First-principles data

Formula, Case, Functional, Remark, Result
H2(ads) + Cl(ads) → HCl(ads) + H(ads) on Al/Co-terminated CoAl(110), -, optB88-vdW//rev-vdW-DF2, not checked against measurements, reaction energy (each species adsorbed separately) 0.64 eV
"O–Sn pair (neutral atoms, isolated)", "lowest-energy state found, zero impact parameter, as a function of c.m. collision energy", scalar-relativistic CCSD(T), not checked against measurements, distance of closest approach (at 1000 eV) 0.4675 Å; distance of closest approach (at 3000 eV) 0.3015 Å
"Si0.5Ge0.5(100), with OH on each dimer's Si and H on its Ge, on alternate sides of the row", "band of the Si-O stretch of OH bonded to Si (mixed with the bend of OH bonded to Si; motion of the slab's own bonds; the lower in wavenumber of 2 such; 4 modes per cell), in-plane cell area of 1.2 nm²", r²SCAN+rVV10, "not checked against measurements; this method's intensities are noisy on Si and Ge, and weak ones by twofold or more; one random arrangement of the alloy", "infrared intensity (per cell, field normal to the surface) 310 km/mol"
gas-phase ion-pair formation e⁻ + SiF3(NHtBu) → SiF2(NHtBu)⁺ + F⁻ + e⁻, -, r²SCAN-D4//ωB97X-D3(BJ), not checked against measurements, thermochemical threshold energy at 0 K 10.69 eV
GaCl2(NH3) + Cl channel of gas-phase GaCl3(NH3) dissociation, -, CCSD(T)//ωB97X-D3(BJ), not checked against measurements, bond dissociation energy at 0 K 4.53 eV
bcc W(100) after random deposition of 8.1 O atoms/nm² and subsequent annealing, "averaged over 2 configurations, surface cell area 161 Å²", LAK + Boltzmann transport, the same calculation in r2SCAN missed its lab check; the bare face reconstructs in this cell, "diffuseness 1 - p of electron scattering (share of drift momentum lost, 0 if specular) 0.821; added resistivity times thickness per surface of a thick film 18.82 μΩ cm nm"
ion-pair production in the gas phase (e + CF3I → CF2I⁺ + F⁻ + e), -, r²SCAN-D4//ωB97X-D3(BJ), not checked against measurements, thermochemical threshold energy at 0 K 9.86 eV
non-crystalline In-Zn oxide of metal composition In:Zn = 1:1, "In atom (bonded to 6 O; 3.81 Å from the defect) at interstitial H (charge -1; as a hydroxyl; nearest metals In at 2.6 Å, In at 2.6 Å, Zn at 2.7 Å, In at 2.7 Å and In at 2.9 Å)", DFT (r2SCAN), "such values missed their lab check, which had only other elements; a learned potential made the glass; it may ionize in a larger cell; metals trap two of the electrons, and in HSE06 such forms are almost never as stable as charge +1", quadrupole coupling C_Q of ¹¹⁵In 130 MHz; field-gradient asymmetry η 0.37
unpassivated silicon (100) in the p(2×2) tilted-dimer structure, "O atom (bonded to C; 4.2 Å above the adsorbate-free surface's top heavy atom; one of 3 alike) of intact adsorbed Mo(CO)6, coverage = 0.85/nm2", r²SCAN ΔSCF on r²SCAN+rVV10 geometries, "its lab check passed, but had no case like this; at best metastable, as a reacted form is lower; less sure, as electrons probably drifted into a level that the hole pulls down", "core-level O 1s binding energy (from the vacuum level of the adsorbate-free surface, calibrated to one measured line) 538.63 eV"
gaseous Co(CO)4, name: tetracarbonylcobalt, ωB97M-V without VV10//ωB97X-D3(BJ), -, dipole moment 0.32 D
"dissociative electron ionisation of an isolated NbO(NH2) molecule into Nb(NH2)⁺, atomic oxygen and 2 outgoing electrons", -, r²SCAN-D4//ωB97X-D3(BJ), not checked against measurements, thermochemical threshold energy at 0 K 14.07 eV
"fluorinated β-Ga2O3(010), with 11.6 F per nm²", "ligand transfer F* + SiCl4 → Cl* + SiFCl3, which hands Cl to a top Ga atom (originally bonded to 3 F and 2 O), 1.37 nm² cell", transition-state theory on r²SCAN+rVV10, "this method missed its lab check on barriers; the surface is metastable, as it has a lower form", "log10 of the rate of crossing the barrier in s⁻¹ (from the gas at 1 Torr, per free site, 150 °C) 4.0; log10 of the rate of crossing the barrier in s⁻¹ (from the gas at 1 Torr, per free site, 250 °C) 3.4; log10 of the rate of crossing the barrier in s⁻¹ (from the gas at 1 Torr, per free site, 350 °C) 2.9; log10 of the rate constant of crossing the barrier in s⁻¹ (from the adsorbed state, 150 °C) 8.0; log10 of the rate constant of crossing the barrier in s⁻¹ (from the adsorbed state, 250 °C) 9.0; log10 of the rate constant of crossing the barrier in s⁻¹ (from the adsorbed state, 350 °C) 9.6"
"anion dissociation (CFBr2I⁻ → CFBrI⁻ + Br, gas phase)", -, ωB97M-V//ωB97X-D3(BJ), not checked against measurements, dissociation energy at 0 K 1.72 eV
"adsorbed H atom on CO-precovered Ir(111), CO precoverage 7.8 × 10¹⁴ cm⁻²", in-plane cell area 1.03 nm², r²SCAN+rVV10//rev-vdW-DF2, the same calculation in rev-vdW-DF2 missed its lab check on clean surfaces, formation energy (against H2(g)) -0.50 eV; change in adsorption energy from the clean surface (positive if weaker) 0.12 eV
borophosphosilicate glass with three B and two P to 14 Si (modelled as Si28B6P4O75), "reaction B-O + H2O → B-OH + H-O of one molecule with one B-O bond, at one 1.37 Å bond picked for a low transition state, with the attacked B bonded to 3 O, and the leaving O to 1 B and 1 Si at an angle of 123° to the bond", r²SCAN+rVV10, this method missed its lab check on reaction energies; the glass is a bond-switching model; other bonds change too, "free energy of reaction (each gas at 1 bar, 25 °C) 0.15 eV; free energy of reaction (each gas at 1 bar, 400 °C) 0.80 eV; free energy of reaction (each gas at 1 bar, 900 °C) 1.63 eV"
beta-trisilicon tetranitride, "silicon–vacancy complex (SiN–VN), at N sites with 3 Si neighbors (average 1.73 Å) and 3 Si neighbors (average 1.74 Å), spin moment 1 μB in the +3 charge state and 0 μB in the +2 charge state", DFT (r2SCAN), "the pair isn't bound at some charges; one charge would lose its carrier to a band; from an extrapolated curve; such barriers missed their lab check, and real ones can be far lower", Marcus capture barrier (hole capture at charge +2) 0.40 eV
reactant complex (RC) for the ligand-exchange reaction Ni(CH2CHCH2)2 + Al(CH3)3 → Ni(CH2CHCH2)(CH3) + Al(CH2CHCH2)(CH3)2 in the gas phase, S = 0, ωB97M-V//ωB97X-D3(BJ), not checked against measurements, enthalpy at 298 K relative to the separated reactants -25.9 kJ/mol
non-crystalline InGaZnO4 formed by cooling at 270 kelvin per picosecond, "O atom (bonded to 1 In, 2 Ga and 1 Zn; 3.71 Å from the defect) at interstitial H (charge -1; as H on metal; nearest metals Ga at 1.7 Å, In at 2.0 Å, In at 2.7 Å, Ga at 3.1 Å and Ga at 3.1 Å)", LAK on r²SCAN geometries, such values missed their lab check; a learned potential made the glass; usually not the lowest form at this charge, quadrupole coupling C_Q of ¹⁷O -2.52 MHz
the reaction AlH2(dmap)* → AlH(dmap)* + H* on Cu(111), dmap: 1-dimethylamino-2-propoxide, r²SCAN+rVV10//rev-vdW-DF2, this method puts whole depositions too far uphill, reaction energy (each species adsorbed separately) -0.27 eV
the gas-phase reaction Ir(allyl)(C2H4)2 + H2 → IrH(C2H4)2 + propene, -, ωB97M(2)//PBE0-D3(BJ), not checked against measurements, reaction enthalpy at 298 K 98.6 kJ/mol
"interstitial H near a-SiO2 on a-InGaZnO4, model 2", "5.1 Å inside a-InGaZnO4 from interface 2, coordinated by 1 O (q = +1) or 1 Ga (q = -1)", DFT (r2SCAN), one site in one model; shallow levels aren't counted, stable charge across the gap of amorphous InGaZnO4 1 e
(31-42) twin in hcp Zr, -, DFT (r2SCAN), not checked against measurements; r2SCAN puts another bulk phase lower; may depend on the cell's size; the boundary is a wide layer, "work of separation to the crystal's plain, relaxed faces 2.96 J/m²"
an isolated pair of neutral S and Kr atoms, "lowest electronic state found, spin-unrestricted", scalar-relativistic r²SCAN, -, net number of unpaired spins (0.2 Å apart) 2; net number of unpaired spins (0.25 Å apart) 2; net number of unpaired spins (0.3 Å apart) 2; net number of unpaired spins (0.35 Å apart) 2; net number of unpaired spins (0.4 Å apart) 2; net number of unpaired spins (0.45 Å apart) 2
[RuCl2(CO)3]2 + SiH(CH3)3 thermal ALD of Ru on an Ru(0001) substrate, "doses: 10 Pa for 2 s then 100 Pa for 10 s, with 5 s purges", a mean-field microkinetic model on rev-vdW-DF2 (worse than guessing on published processes), "this model missed its lab check; the model has no sink for the precursor's carbon, so any that stays limits growth; no growth of Ru, with solid C favoured; that may be false, as this functional puts deposition too far uphill", net Ru growth per cycle (100 °C) 0.00 atoms/nm²; net Ru growth per cycle (200 °C) 0.00 atoms/nm²; net Ru growth per cycle (300 °C) 0.00 atoms/nm²; net Ru growth per cycle (400 °C) 0.00 atoms/nm²